First-principles data

Compound & Space group & System & Functional & Remark & Magnetic moment [μ_B/atom] & experimental value \\
\hline
tetragonal Ca2FePbO6 & No. 87 & - & DFT (LDA) & not the ground state & 0.22 & - \\
trigonal PdRuF6 & No. 149 & - & DFT (PBEsol) & - & 0.06 & - \\
rhombohedral MgVN2 & No. 166 & ↑↓↑↓ spin stacking of (10-11) planes & DFT (r2SCAN) & - & 0.00 & - \\
Ca2Co3P & R-3m & - & DFT (r2SCAN) & - & 0.43 & - \\
trigonal BaRhSO6 & No. 149 & - & HSEsol & - & 0.11 & - \\
ZrV2Se4 & Cm & - & DFT (LDA) & - & 0.01 & - \\
VNbTaO6 & P42nm & spins ferromagnetic & AM05 & - & 0.33 & - \\
layered perovskite Sr2VO4 & - & under biaxial strain of -1% in the (100) plane & DFT (r2SCAN) & - & 0.14 & - \\
cubic NbCo2Ir & No. 225 & - & LAK & - & 1.16 & - \\
IrCo3 & Imm2 & -1.6% biaxial strain in the (001) plane & DFT (PBEsol) & - & 1.21 & - \\
MnIr2Ge & Fm-3m & on the lattice of ZnIr2Ge & DFT (PBEsol) & - & 1.24 & - \\
trigonal IrCo5Ni4 & No. 156 & P = 7.5 GPa & DFT (PBEsol) & - & 1.09 & - \\
rhombohedral Ir4Mn & No. 166 & - & DFT (PBEsol) & not the ground state & 0.17 & - \\
monoclinic RuCo2Ni & No. 8 & under +0.75% shear between [100] and [010] & DFT (PBEsol) & - & 0.73 & - \\
VMo2S4 & C2/m & +1.2% uniaxial strain along [001] & DFT (r2SCAN) & - & 0.37 & - \\
hexagonal EuGaGe & No. 194 & - & DFT (PBEsol) & - & 2.32 & - \\
trigonal Na2MnF6 & No. 162 & - & DFT (r2SCAN) & - & 0.33 & - \\
L12 Fe3Ge & - & - & DFT (LDA) & - & 1.41 & saturation moment per atom 1.65 μB (cubic L1_2 (ε1), 0 K) \\
hexagonal Co5Al & No. 189 & - & MS-PBEl & - & 1.32 & - \\
tetragonal LaFe2Zn2C & No. 123 & lattice fixed to that of LaRu2Zn2C & hybrid DFT (HSE06) & - & 0.88 & - \\
H4MnP3NS6 & R3 & - & DFT (PBEsol) & - & 0.33 & - \\
cubic CrMn2Pt & No. 225 & - & MS-B86bl & doubtful & 1.29 & - \\
KNiSbBr2Cl4 & C2 & - & DFT (r2SCAN) & - & 0.22 & - \\
tetragonal CoNiCu & No. 129 & - & DFT (PBEsol) & - & 0.70 & - \\